First-principles data

KTlSeS (Ima2) by optB88-vdW => hole effective mass m$_h$* harmonically averaged over directions 0.973 m0, excess enthalpy over a mechanical mixture of I4/mcm KTlSe$_2$ and I4/mcm KTlS$_2$ 6.013 meV per atom
YTaN2O (Ima2) by r2SCAN-L => hole effective mass m$_h$* harmonically averaged over directions 1.599 m0
magnesium germanium nitride (I$\bar{4}$2d) by HLE17 => hole effective mass m$_h$* harmonically averaged over directions 0.648 m0
BaSr$_2$Ca$_3$Si$_2$Cl$_4$ (C2) by r²SCAN => hole effective mass m$_h$* harmonically averaged over directions 0.413 m0, ω$_{max}$(Γ) of the simulation cell 291.2 cm⁻¹, excess enthalpy over a mechanical mixture of Immm Ba$_2$SrSiCl$_2$ and Immm SrCa$_2$SiCl$_2$ 9.281 meV per atom
CsSnF$_2$Br (Cm) by TASK => hole effective mass m$_h$* harmonically averaged over directions 0.874 m0
Bi$_2$Te$_2$O$_7$ (C2/m) by r2SCAN+rVV10 (remark: doubtful) => hole effective mass m$_h$* harmonically averaged over directions 1.595 m0
LiFeZrSnO6 (R3) by GGA-PBEsol (remark: not the ground state; doubtful) => hole effective mass m$_h$* harmonically averaged over directions 2.485 m0
Al$_2$SnTe (I$\bar{4}$2d) by r²SCAN => hole effective mass m$_h$* harmonically averaged over directions 0.216 m0